Calculated properties

At the TASK level, an As vacancy complexed with 2 F near the Al2O3/As-terminated In0.5Ga0.5As(001) heterointerface (top interface Al2O3/In0.5Ga0.5As(001) with As termination, no. 1, 1.1 Å on the In0.5Ga0.5As side) (remark: one site in one model; one charge is only metastable; the same calculation in HSE06 missed its lab check) shows a thermodynamic charge transition level ε(+1/0) referenced to the In0.5Ga0.5As valence band maximum of 0.96 eV, a thermodynamic charge transition level ε(+1/-1) referenced to the In0.5Ga0.5As valence band maximum of 0.92 eV and a thermodynamic charge transition level ε(0/-1) referenced to the In0.5Ga0.5As valence band maximum of 0.87 eV.